Compound & Space group & System & Theory & Remark & Result \\
\hline
Ru(0001) with hcp-site O at one-quarter-monolayer coverage in a (2×2) arrangement & - & band of the rock of CH3 bonded to Si (mixed with the antisymmetric Si-C stretch of CH3 bonded to Si; the 2nd highest in wavenumber of 3 such; 2 modes per cell) at the reacting site after the step SiMe3(NMe2) → SiMe3* + NMe2*, 1.0 nm² cell & r2SCAN+rVV10 & the product may have lower forms & fraction of the band's vibrational character from the assigned motion 57 % \\
SiO$_{2}$(101) (α-cristobalite, 4.9 single silanols/nm²) & - & band of the free O-H stretch of hydrogen-bonded OH2 bonded to Y (one mode per cell) at the reacting site before the step Y-O-H* + HfCl4 → Y-O-HfCl3* + HCl (earlier: YCp3 binds at O-H and loses Cp as CpH, then H2O replaces the grafted group's Cp with OH, releasing CpH (twice)), 1.6 nm² cell & r2SCAN+rVV10 & one OH had gained or lost an atom beforehand, which the equation doesn't show; noisy force constants & Cartesian interatomic force constant along the bond 49.1 eV/Å² \\
dimerized (100) surface of Si$_{0.5}$Ge$_{0.5}$ with (2×1) periodicity and one hydrogen atom adsorbed on each dimer atom & - & Al atom (in C2H6Al; bonded to 2 C, and to Si of the surface) of the adsorbed product of the step Si-H* + AlMe3 → Si-AlMe2* + CH4, coverage 0.82 per nm² & r2SCAN ΔSCF on r2SCAN+rVV10 geometries & its lab check passed, but had no case like this; one random arrangement of the alloy; its calibration, in a metal, may not carry over; the product may have lower forms & Al 2p3/2 binding energy (referenced to the vacuum level of the adsorbate-free surface, calibrated to one measured line) 77.98 eV \\
clean Cu(111) surface & - & C atom (bonded to 3 H and C) of intact adsorbed HNEtMe, coverage 1.14 per nm² & r2SCAN ΔSCF on r2SCAN+rVV10 geometries & not checked against measurements & initial-state part of the C 1s shift (relative to C bonded to 3 H and C in gaseous HNEtMe, after adding the adsorbate-free surface's work function) 1.35 eV \\
Si2N2O & Cmc21 & vacancy of Si, in its lowest form at each charge & r²SCAN & not checked against measurements & lowest eigenvalue of the elastic dipole tensor in charge state 0 (positive for lattice expansion) -27.1 eV; second-largest principal component of the elastic dipole tensor for charge state 0 (positive if the defect expands the lattice) -4.7 eV; largest principal value of the elastic dipole tensor in charge state 0 (positive for lattice expansion) 10.2 eV \\
cubic carbon & Fd$\bar{3}$m & N_i at the 90° Shockley partial, Burgers vector 1/6⟨112⟩, line along ⟨110⟩, glide plane (111), core structure: glide set, with the double-period reconstruction, one defect per 10.1 Å of line & HSE06 on r2SCAN geometries & not checked against measurements & equilibrium charge state q at the dislocation core for E$_{F}$ = E$_{VBM}$ + E$_{g}$/2 1 e; most stable charge state in the bulk with the Fermi level at mid-gap 0.00 e; (+1/0) transition level above the bulk valence band maximum for the defect at the dislocation core 2.82 eV; (0/-1) transition level above the bulk valence band maximum for the defect at the dislocation core 3.17 eV; bulk defect level (+1/0) above E$_{v}$ 0.69 eV; bulk defect level (0/-1) above E$_{v}$ 4.01 eV \\
NiGe & Pnma & MnP-type structure, axes b < a < c, in shear on (010) along [100], other stresses relaxed & r²SCAN & - & lowest vibrational frequency of a small supercell strained 17.5% in shear (rigid translations removed, imaginary shown as negative) 2.07 THz \\
Ta4N5 & I4/m & H migration by the interstitial mechanism, at the highest saddle for diffusion in three dimensions, H next to 2 N & r²SCAN & - & shortest hydrogen-nitrogen distance 1.33 Å; separation of the hydrogen atom from the closest ideal H-neighboring nitrogen lattice site 1.46 Å; site-to-site distance d for the H jump 1.11 Å \\
Al in place of Hf at the 180° domain wall on (010) in polar orthorhombic (Pca21) HfO2 & - & with the tetragonal pattern kept and the polar layers in register, at -2% biaxial strain across the polar axis, charge -1, defect at (0, 0, 0) of the non-polar parent's cell, one defect per 52 Å² of wall, wall moving with oxygen staying in its cation tetrahedron & LDA on r2SCAN+rVV10 geometries & not checked against measurements; the wall slides freely from some places; a well on the path isn't counted; uncorrected for its images' field, which can attract the wall & overall migration barrier of the domain wall past the defect in the easier direction 0.373 eV; overall migration barrier of the domain wall past the defect in the harder direction 0.380 eV \\
reaction Cu(P(CH3)3)(acac)* → Cu(acac)* + P(CH3)3* on Al-terminated θ-CuAl2(001) precovered with 1.6 acac per nm² & - & 1.83 nm² cell, acac: acetylacetonate & RPBE//rev-vdW-DF2 & the saddle has no imaginary mode on a rigid slab; the surface itself rearranges; the clean surface's value is doubtful & transition-state energy relative to that on the clean surface, both referenced to the gas phase 0.95 eV \\
orthorhombic dinickel silicide & Pnma & $\mathrm{Ar_{i}}$ center, most stable site, Ar takes a site of Si and pushes that atom out, Ar next to 9 Ni and 1 Si, host Si/Ni displaced off the lattice sites & r²SCAN & - & shortest argon-nickel distance 2.29 Å; shortest argon-silicon distance 2.70 Å; Ar offset from the closest perfect-lattice Si position (a vacancy) 0.45 Å; d(Ar–nearest vacant Ni site) 2.8 Å \\
Si/Ce co-doped tetragonal Hf$_{0.5}$Zr$_{0.5}$O$_{2}$ (P42/nmc) with 3.12% Si and 3.12% Ce on the cation sites & - & stress-free, one quasi-random Hf15Zr15SiCeO64 cell & HSE06 & not checked against measurements; the tetragonal cell is distorted, and is tetragonal only on average & minimum pseudocubic lattice parameter 5.076 Å; pseudocubic lattice parameter b$_{pc}$, with a$_{pc}$ ≤ b$_{pc}$ ≤ c$_{pc}$ 5.092 Å; longest edge of the pseudocubic cell 5.226 Å \\
gaseous La(NHMe)3⁻ & - & doublet, anion of: tris(methylamido)lanthanum & ωB97X-D3(BJ) & - & La partial atomic charge (Hirshfeld) 0.17 e; Hirshfeld charge on each methylamido ligand -0.39 e; Hirshfeld spin population on the La atom 0.89; Hirshfeld spin population on each methylamido ligand 0.03 \\
Zr-doped InGaZnO$_{4}$ (R3m, 4% of Zn sites, 4.9×10²⁰ cm⁻³) & - & crystal with Ga and Zn in separate layers, periodic array of neutral dopants, at the undoped r2SCAN lattice, no spin-orbit coupling & LAK on r2SCAN geometries & not checked against measurements & rigid-band E$_{F}$ − E$_{CBM}$ of the pure host at equal electron concentration 1.107 eV; Fermi-level density of states N(E$_{F}$) for the same number of electrons in rigid host bands 1.7e+21 per eV per cm³ \\
monoclinic ZrO2 & P21/c & Se on O's site, on the O site with 3 Zr neighbours at a mean 2.09 Å, net spin 1 μB at charge +3 and 0 μB at charge +2 & r²SCAN & it has rearranged away from the named sites; one charge is never the lowest (negative U); such values missed their lab check & emission FWHM at 0 K for electron capture in charge state +3 0.51 eV \\
GaN(10$\bar{1}$0) with coadsorbed NH$_{2}$ (one on each surface Ga) and H (one on each surface N) & - & etch step *Ga + *NH2 + HF(g) + HF(g) → *Ga-F + HF(g) + NH3(g) (HF turning NH2 into NH3, with a second HF as the proton's relay), 0.99 nm² cell & HSE06-D3(BJ)//r2SCAN+rVV10 & the saddle covers only a later part of the step; the saddle covers only part of the step & theoretical transition-state bandgap of the thin slab with surface states 3.56 eV \\
gaseous Si(OMe)3(dmae)⁺ & - & doublet, cation of: (2-dimethylaminoethoxy)trimethoxysilane & ωB97X-D3(BJ) & - & Si partial atomic charge (Hirshfeld) 0.56 e; lowest Hirshfeld charge on a single methoxo ligand -0.10 e; max. Hirshfeld charge per OMe ligand -0.09 e; Hirshfeld charge on the 2-dimethylaminoethoxo ligand 0.71 e; Hirshfeld spin population on the Si atom 0.00; Hirshfeld spin population per methoxide ligand 0 \\
ZnO & P63mc & As on O's site at the perfect basal screw dislocation, Burgers vector 1/3⟨11-20⟩, line along ⟨11-20⟩, core structure: shuffle set, in the middle of a six-membered ring, one defect per 12.9 Å of line & r²SCAN & not checked against measurements & (+3/+1) transition level above the bulk valence band maximum for the defect at the dislocation core 0.69 eV; bulk defect level (+3/+1) above E$_{v}$ 0.16 eV; bulk defect level (+1/0) above E$_{v}$ 0.54 eV; bulk defect level (0/-1) above E$_{v}$ 1.13 eV \\
a-InGaZnO (In:Ga:Zn = 4:2:3) & - & Ga atom (with a share of the trapped electrons; neighbours O at 1.90, 1.93 and 2.04 Å; nearest metal Zn at 2.60 Å; 1.69 Å from the defect) at an O vacancy (charge 0; the missing O was bonded to 1 In, 1 Ga and 1 Zn; nearest metals Ga at 1.7 Å, Zn at 1.9 Å, In at 2.4 Å, Zn at 3.0 Å and Zn at 3.5 Å) & LAK ΔSCF on r2SCAN geometries & not checked against measurements; a learned potential made the glass & E$_{B}$(Ga 2p) − ⟨E$_{B}$(Ga 2p, defect-free film)⟩ -0.72 eV \\
hexagonal lanthana & P$\bar{3}$m1 & $\mathrm{Ge_{La}}$-$\mathrm{F_{O}}$ associate, charge +1, spin 1/2, on the O site with 6 La at a mean 2.73 Å, about Cs symmetry, nucleus: La with 7 O at 2.36 to 2.78 Å, 3.92 Å from the atom with the most spin, mean of 2 alike & PBEsol on HSE06 geometries & this charge is never the stable one; the isotropic part lacks core polarization & isotropic HFCC for lanthanum-139 12.0 MHz; ¹³⁹La dipolar hyperfine term A$_{dip}$ (A∥ = A$_{iso}$ + 2A_dip) 1.61 MHz \\
monolayer of WS2 & - & one impact of a neutral 5 eV Cl atom, incident along the normal, on a line that passes 0.49 Å from S at the top and 1.42 Å from W 1.6 Å below the top, slab at 0 K, at the moment of the greatest force on the projectile & RPBE on r2SCAN geometries & not checked against measurements; one trajectory, not a mean & system potential energy measured from that of the unperturbed target and the free projectile 2.86 eV \\
CoCl2(10-14) & - & ligand transfer Cl* + Al(CH3)3 → CH3* + AlCl(CH3)2, which hands CH3 to a top Co atom (originally bonded to 5 Cl), 1.49 nm² cell & transition-state theory on rev-vdW-DF2//r2SCAN+rVV10 & r2SCAN+rVV10 missed its lab check on barriers; a higher saddle may lie on the way; a lower path may exist; the products lie above the transition state & log10 of the first-order rate constant in s⁻¹ for reaction of the adsorbed reactant at 150 °C 7.6; log10 of the first-order rate constant in s⁻¹ for reaction of the adsorbed reactant at 250 °C 8.7; log10 of the first-order rate constant in s⁻¹ for reaction of the adsorbed reactant at 350 °C 9.5 \\
Si(111), with one OH on each top Si atom & - & reaction O-H* + SiH3(NiPr2) → O-SiH3* + HNiPr2 (first ligand exchange), 1.15 nm² cell & r2SCAN+rVV10 & - & change in outward dipole moment per cell from the pre-reaction to the post-reaction surface (any gaseous product removed) -0.04 e Å \\
a-InGaO (In:Ga = 1:1) & - & O atom (neighbours Ga at 1.84 Å (which has 4 O), Ga at 1.85 Å (4 O), In at 2.20 Å (6 O)), defect-free, quenched sample 6 & r²SCAN & not checked against measurements; a learned potential made the glass & initial-state O 1s core-level shift (CLS) from the mean O binding energy in the defect-free film -0.43 eV \\
amorphous LaAlO3 & - & one Ne atom & transition-state theory on r2SCAN+rVV10 & not checked against measurements; a learned potential made the glass; uncertain by an order of magnitude or more; a real film may be far more permeable; in some cells the top is approximate, as no saddle converged & lg P at 25 °C (permeability P in mol/(m·s·Pa), dilute permeant, median over 5 cells) -44.9; lg P at 200 °C (permeability P in mol/(m·s·Pa), dilute permeant, median over 5 cells) -33.5; lg P at 400 °C (permeability P in mol/(m·s·Pa), dilute permeant, median over 5 cells) -27.7 \\
amorphous Ga-Zn oxide (Ga:Zn = 1:2) & - & O atom (bonded to 1 Ga and 2 Zn at 1.79 to 1.97 Å), defect-free, quenched sample 3 & LAK on r2SCAN geometries & such values missed their lab check; a learned potential made the glass & C_Q(¹⁷O) 3.06 MHz \\
the reaction cyclo[C(CH2CH3)CH2CH2CHCH]* → EtCpH* + H* on Al/Ru-terminated RuAl(110) & - & EtCpH: 1-ethylcyclopentadiene & harmonic transition-state theory on optB88-vdW//rev-vdW-DF2 & the same calculation in rev-vdW-DF2 missed its lab check on barriers & log10 k$_{f}$(200 °C) in s⁻¹ 10.9; log10 k$_{f}$(300 °C) in s⁻¹ 11.3; log10 k$_{f}$(400 °C) in s⁻¹ 11.5; log10 of the site-normalized backward rate constant in s⁻¹ at unit coverages, 300 °C 7.1 \\
fluorinated monoclinic HfO$_{2}$($\bar{1}$11) at a coverage of 18.3 F nm⁻² & - & one impact of a neutral 50 eV Ar atom, incident along the normal, on a line that passes 1.88 Å from F 1.8 Å above the top and 1.18 Å from F 1.2 Å above the top, slab at 0 K, depths below the host's highest atom, negative above it & r2SCAN molecular dynamics & one trajectory, not a mean & E$_{kin}$ of the projectile at 0.8 fs 50.01 eV; E$_{kin}$ of the projectile at 5 fs 49.89 eV; E$_{kin}$ of the projectile at 9.2 fs 48.78 eV; E$_{kin}$ of the projectile at 13.5 fs 43.43 eV; E$_{kin}$ of the projectile at 18.3 fs 32.43 eV; E$_{kin}$ of the projectile at 23.7 fs 25.73 eV \\
a-InGaZnO (In:Ga:Zn = 1:1:2) & - & Zn atom (bonded to 5 O; 3.55 Å from the defect) at an O vacancy (charge 0; the missing O was bonded to 2 In, 1 Ga and 1 Zn; nearest metals Ga at 1.6 Å, In at 1.9 Å, Zn at 2.3 Å, In at 2.7 Å and Ga at 3.0 Å) & r²SCAN & such values missed their lab check; a learned potential made the glass; includes a lasting rearrangement of the glass & electric quadrupole interaction constant C_Q(⁶⁷Zn) 17.1 MHz; EFG asymmetry parameter η 0.84 \\
amorphous InGaZnO4 of low density (4.75 g/cm³) & - & O atom (neighbours Zn at 2.01 Å (which has 4 O), In at 2.07 Å (6 O), In at 2.16 Å (4 O); 3.63 Å from the defect) at an O vacancy holding one H (charge 0; as H on metal; the missing O was bonded to 3 In; nearest metals In at 2.3 Å, In at 2.3 Å, In at 3.0 Å, Zn at 3.2 Å and Ga at 3.2 Å) & r²SCAN & not checked against measurements; a learned potential made the glass; this form is never the stable one in HSE06 & ¹⁷O a$_{iso}$ -70.0 MHz; smallest-magnitude ¹⁷O A-tensor principal component -53.0 MHz; ¹⁷O hyperfine tensor eigenvalue of second-largest magnitude -53.0 MHz; ¹⁷O hyperfine principal value (largest in magnitude) -103 MHz \\
cubic boron phosphide & - & $\mathrm{Ta_{i}}$ center, charge +1, no free-carrier scattering, 1e20 defects/cm³ & r2SCAN + T-matrix and Boltzmann transport & this method missed its lab check on dopants that give free carriers & relative lowering of the 300 K lattice thermal conductivity 84 %; thermal resistivity increment ΔW (300 K) 11 m K/kW \\
amorphous In-Ga-Zn oxide (In:Ga:Zn = 3:2:1) & - & O atom (neighbours In at 2.02 Å (which has 4 O), In at 2.07 Å (5 O), In at 2.19 Å (5 O); 2.58 Å from the defect) at an O vacancy (charge +2; the missing O was bonded to 4 In; nearest metals In at 2.3 Å, In at 2.5 Å, In at 2.6 Å, In at 2.9 Å and In at 3.2 Å), 1 eV broadening, energy scale calibrated to ZnO's measured peak & r2SCAN with half a core hole & such values missed their lab check; a learned potential made the glass & E$_{onset}$ (O K-edge, σ = 0.25 Mb) 530.52 eV; spectral centroid E$_{c}$ of the oxygen K-edge absorption in the range 528 to 548 eV 538.15 eV; O K-edge XAS peak position (1st of 3 peaks) 532.5 eV; O K-edge XAS peak position (peak 2 of 3) 536.0 eV; E$_{peak}$ (O K-edge absorption, peak 3 of 3) 540.1 eV \\